Computed values

Compound & Symmetry & Case & Theory & Remark & Result \\
\hline
amorphous gallium-zinc oxide (2:1 Ga:Zn) & - & Zn atom (bonded to 4 O; 3.70 Å from the defect) at interstitial H (charge +1; as a hydroxyl; nearest metals Zn at 2.4 Å, Ga at 2.4 Å, Ga at 2.6 Å, Zn at 2.6 Å and Ga at 2.8 Å) & LAK on r2SCAN geometries & such values missed their lab check; a learned potential made the glass; includes a lasting rearrangement of the glass; the sign means little, as η is near 1 & C_Q(⁶⁷Zn) 22.7 MHz \\
cubic BAs & F-43m & C on As's site next to a vacancy of B, charge 0, C3v symmetry, local vibrational mode: the 3rd highest of 5, mostly of atoms other than the defect's C, 2-fold degenerate, in a phonon gap & DFT-r2SCAN & another spin is lower in r2SCAN & fraction of the mode's kinetic energy on a nearby B atom (4th largest contribution among 5 such atoms) 0.04; fraction of the mode's kinetic energy on a nearby B atom (5th largest contribution among 5 such atoms) 0.03 \\
CuCl(110) surface & - & reaction Cu(hfac)* → Cu vacancy + Cu(hfac)(g) at a top Cu atom (originally bonded to 3 Cl), lateral cell area of 1.60 nm² & rev-vdW-DF2//r2SCAN+rVV10 & not checked against measurements; the whole slab distorted, so it may not be the real surface & E_des of the etch product 1.93 eV \\
zincite (zinc oxide) & - & V_O-Ag_Zn complex, spin-polarized, total moment 1 μB at charge state 0 and 0 μB at charge state -1 & HSE06 + one-dimensional multiphonon theory & one charge is never the lowest (negative U); from an extrapolated curve; other routes probably dominate; such values missed their lab check badly, and real capture can be far faster & direct nonradiative multiphonon hole capture cross section at T = 300 K, initial charge state -1 5.3e-19 cm²; direct nonradiative multiphonon hole capture cross section at T = 150 K, initial charge state -1 1.9e-19 cm²; direct nonradiative multiphonon hole capture cross section at T = 450 K, initial charge state -1 1.6e-18 cm²; nonradiative hole capture coefficient at 300 K, direct multiphonon emission, for a centre initially in charge state -1 4.8e-12 cm³/s; Ea(σp) near 300 K, q = -1 before capture 0.06 eV \\